Calculated properties

| crystal | system | functional | remark | result |
|---|---|---|---|---|
| (100) silicon with a 2×1 dimer reconstruction and every dimer atom singly Cl-terminated | etch step (*Si)2(*SiCl)SiCl + HCl(g) → (*Si)(*SiCl)SiCl2 + *SiH (HCl breaking the Si-Si back bond; biaxially strained by -2%), simulation cell of 1.14 nm² | transition-state theory on RPBE//r2SCAN+rVV10 | r2SCAN+rVV10 missed its lab check on barriers; a higher saddle may lie on the way; a lower path may exist | log10 of the reaction rate per free site in s⁻¹ from the gas phase at 1 Torr and 25 °C -38.5; log10 of the reaction rate per free site in s⁻¹ from the gas phase at 1 Torr and 250 °C -20.7; log10 of the reaction rate per free site in s⁻¹ from the gas phase at 1 Torr and 600 °C -11.2 |
| a-SiO<sub>2</sub> (1.4 free OH nm⁻²) | etch step (*O)3Si(OH) + HCl(g) → (*O)3SiCl + H2O(g) (HCl replacing OH), Si site with initial Si-O bond lengths of 1.62, 1.63, 1.65 and 1.66 Å, cleavage of the 1.62 Å bond, 1.45 nm² surface cell | transition-state theory on rev-vdW-DF2//r2SCAN+rVV10 | r2SCAN+rVV10 missed its lab check on barriers; one patch of a glass that a learned potential made; one site of one small amorphous model; the surface is metastable, as it has a lower form | log10 of the reaction rate per free site in s⁻¹ from the gas phase at 1 Torr and 25 °C -10.6; log10 of the reaction rate per free site in s⁻¹ from the gas phase at 1 Torr and 250 °C -5.0; log10 of the reaction rate per free site in s⁻¹ from the gas phase at 1 Torr and 600 °C -2.0; log10 k (k in s⁻¹, reaction from the adsorbed state, 25 °C) -6.6; log10 k (k in s⁻¹, reaction from the adsorbed state, 250 °C) 1.2; log10 k (k in s⁻¹, reaction from the adsorbed state, 600 °C) 5.3 |